DFT results

r2SCAN predicts that a (1 0 0)-oriented ordered Mg0.6Hg0.4Se surface (space group I-4m2) (6.4 Å film) has a CBM depth below vacuum of 4.07 eV.
HISS gives a (0 1 0)-oriented Cd3 Se2 Te1 surface (space group Cc) (11.4 Å film) a CBM depth below vacuum of 4.06 eV.
HSE06 gives a (0 0 1)-oriented Ge1 O1 Sr3 surface (space group Pnma) (10.6 Å film) a CBM depth below vacuum of 1.62 eV.
LDA gives a two-dimensional structure of S3 Se1 Sn1 Ti1 (space group Pm) (2 layers) (remark: doubtful) a CBM depth below vacuum of 5.85 eV.
HSE06 predicts that a (0 1 0)-oriented Ag2 Ge1 Hg1 Se1 Te3 surface (space group Cm) (4.4 Å film) has a CBM depth below vacuum of 3.73 eV.
SCAN predicts that a (1 0 0)-oriented As1 Ba2 Hg1 Sb1 surface (space group P21/m) (15.3 Å film) has a CBM depth below vacuum of 2.54 eV.
HSE06 gives a thin film exposing the (100) face of Cs1 H1 Se1 (about 10 Å thick (on the ordered crystal's own axes), with Tl for the outermost Cs) a CBM depth below vacuum of 2.38 eV.
TPSS predicts that the (100) surface of Mg2SSe (space group Pmmn) (5.6 Å film) has a CBM depth below vacuum of 3.94 eV.
PBEsol predicts that a (0 0 1)-oriented trirutile ZnTa2O6 surface (4.6 Å film) has a CBM depth below vacuum of 7.51 eV.
r2SCAN gives a (1 0 0)-oriented Li2 O1 surface (space group P42/mnm) (10.7 Å film) a CBM depth below vacuum of 0.80 eV.
r²SCAN+rVV10 gives a two-dimensional structure of Pt3 Se7 Te1 Ti1 (space group Cm) (2 layers) (remark: doubtful) a CBM depth below vacuum of 5.38 eV.
r²SCAN+D3(BJ) predicts that a (0 1 0)-oriented ordered Sr0.2Ca0.8S surface (space group C2/m) (8.1 Å film) has a CBM depth below vacuum of 1.86 eV.
r²SCAN+D3(BJ) predicts that a (1 0 0)-oriented Br1 Cs2 I3 Sn1 surface (space group Immm) (8.6 Å film) has a CBM depth below vacuum of 3.13 eV.
LDA gives a (0 1 0)-oriented ordered In0.25Al0.75P0.75As0.25 surface (space group Cm) (7.9 Å film) a CBM depth below vacuum of 4.33 eV.
r2SCAN gives a (1 0 0)-oriented Ga1 In1 Te3 surface (space group C2) (12.8 Å film) a CBM depth below vacuum of 4.49 eV.
PBEsol predicts that a (10-11)-oriented Ca1 Hf1 O3 surface (space group R-3) (9.1 Å film) has a CBM depth below vacuum of 1.56 eV.
r2SCAN predicts that a (0 0 1)-oriented As2 La1 surface (space group P21/c) (20.3 Å film) has a CBM depth below vacuum of 3.30 eV.
r2SCAN predicts that a (1 1 0)-oriented Bi1 Fr3 surface (space group Fm-3m) (6.6 Å film) has a CBM depth below vacuum of 1.82 eV.
HSE06 gives a two-dimensional structure of O3 Pd1 Se1 (remark: doubtful: it relaxed to a cell whose proportions differ from the given one's by over 8%) a CBM depth below vacuum of 3.60 eV.
HISS+SOC gives the (11-20) surface of In3AlAs2Sb2 (space group P3m1) (8.8 Å film) a CBM depth below vacuum of 3.58 eV.
SG4 gives a (1 1 0)-oriented As2 Ca1 Hg1 Sr1 surface (space group Cmc21) (12.7 Å film) a CBM depth below vacuum of 2.41 eV.
HISS predicts that a two-dimensional structure of S2 Zr1 (space group R-3m) (4 layers) has a CBM depth below vacuum of 5.29 eV.
PBEsol gives a sulfur-for-selenium substitution in a sheet of Se2 Te1 (1 in 24) a CBM depth below vacuum of 5.10 eV.
HSE06 gives a (0 0 1)-oriented Ag2 O3 S1 surface (space group P21/c) (14.1 Å film) a CBM depth below vacuum of 2.97 eV.